Nb_4 on single-layer MoS2, most stable three-dimensional or standing geometry; r²SCAN+rVV10; shortest intracluster Nb–Nb distance 2.62 Å; shortest bond length to surface S 2.33 Å; Σq_Bader over the cluster atoms 2.52 e; μ_spin(cluster), Hirshfeld 1.4 μ_B; cluster–substrate binding energy excluding the relaxation of the detached cluster (positive = bound) 6.37 eV
a 4-atom Nb cluster on monolayer h-BN, lowest flat-lying form; r²SCAN+rVV10; shortest intracluster Nb–Nb distance 2.40 Å; shortest bond length to surface N 2.26 Å; Σq_Bader over the cluster atoms 1.10 e; μ_spin(cluster), Hirshfeld 1.9 μ_B; cluster–substrate binding energy excluding the relaxation of the detached cluster (positive = bound) 2.91 eV
a 6-atom Nb cluster on W(110), lowest heaped or upright form; r²SCAN+rVV10; shortest intracluster Nb–Nb distance 2.55 Å; shortest bond length to surface W 2.62 Å; Σq_Bader over the cluster atoms 1.47 e; μ_spin(cluster), Hirshfeld 0.0 μ_B; cluster–substrate binding energy excluding the relaxation of the detached cluster (positive = bound) 22.48 eV